DFT results

amorphous Ga-Zn oxide (Ga:Zn = 1:1), Ga atom (bonded to 4 O; to 5 O without the defect; 2.12 Å from the defect) at an O vacancy (charge +2; the missing O was bonded to 1 Ga and 3 Zn; nearest metals Ga at 2.1 Å, Zn at 2.2 Å, Zn at 2.3 Å, Zn at 2.4 Å and Zn at 3.7 Å) / r2SCAN (remark: such values missed their lab check; a learned potential made the glass) / gallium-71 quadrupolar coupling C_Q 30.6 MHz / EFG asymmetry parameter η 0.04
amorphous Ga-Zn oxide (Ga:Zn = 5:1), Ga atom (bonded to 5 O; 3.22 Å from the defect) at an O vacancy holding one H (charge +1; as H on metal; the missing O was bonded to 2 Ga and 1 Zn; nearest metals Ga at 1.7 Å, Zn at 2.0 Å, Ga at 2.5 Å, Ga at 2.8 Å and Ga at 3.2 Å) / r2SCAN (remark: such values missed their lab check; a learned potential made the glass) / gallium-71 quadrupolar coupling C_Q 10.1 MHz / EFG asymmetry parameter η 0.70
Ga₂O₃ with an amorphous structure, Ga atom (bonded to 4 O; 3.16 Å from the defect) at an O vacancy holding one H (charge +1; as H on metal; the missing O was bonded to 3 Ga; nearest metals Ga at 1.9 Å, Ga at 1.9 Å, Ga at 2.2 Å, Ga at 3.2 Å and Ga at 3.4 Å) / HSE06 on r2SCAN geometries (remark: such values missed their lab check; a learned potential made the glass) / gallium-71 quadrupolar coupling C_Q 27.0 MHz
amorphous In-Ga-Zn oxide (In:Ga:Zn = 2:3:1), Ga atom (with a share of the trapped electrons; neighbours O at 1.94, 1.97 and 2.03 Å; nearest metal In at 2.80 Å; 4.64 Å from the defect) at interstitial H (charge -1; as a hydroxyl; nearest metals Zn at 2.4 Å, Zn at 2.5 Å, In at 2.6 Å, Ga at 2.9 Å and Ga at 3.3 Å) / r2SCAN (remark: such values missed their lab check; a learned potential made the glass; metals trap two of the electrons, and in HSE06 such forms are almost never as stable as charge +1; includes a lasting rearrangement of the glass) / gallium-71 quadrupolar coupling C_Q -18.4 MHz / EFG asymmetry parameter η 0.79